formula & symmetry & functional & result \\
\hline
Ti$_{15}$TaO$_{32}$ & P$\bar{4}$m2, No. 115 & r2SCAN+U & G 62.8 GPa; Young modulus 170 GPa; Poisson ratio 0.35; mass per unit volume 4.22 g/cm^3; hydrostatic bulk modulus 188 GPa; universal elastic anisotropy index 0.61 \\
CrPd$_{14}$Ga & P4/mmm, No. 123 & r2SCAN & Cr magnetic moment 3.28 Bohr magnetons \\
Cs$_2$Rb$_2$RhO$_4$ & C2/m, No. 12 & r2SCAN & elastic constant C$_{44}$ 12.5 GPa; elastic constant C$_{55}$ 15.6 GPa; elastic constant C$_{66}$ 5.7 GPa; elastic constant C$_{15}$ 10.0 GPa; elastic constant C$_{25}$ 3.9 GPa; elastic constant C$_{35}$ 10.5 GPa \\
Ti$_2$Ni$_9$Ga & P4/mmm, No. 123 & r2SCAN & G 101 GPa; Young modulus 260 GPa; Poisson ratio 0.29; mass per unit volume 8.52 g/cm^3; hydrostatic bulk modulus 211 GPa; universal elastic anisotropy index 0.81 \\